Computed values

| Compound | Space group | Case | Method | Theoretical min. direct gap [eV] |
|---|---|---|---|---|
| AgBiS | Pnma | (010) surface, 6.6 Å film | DFT (PBE) | 0.726 |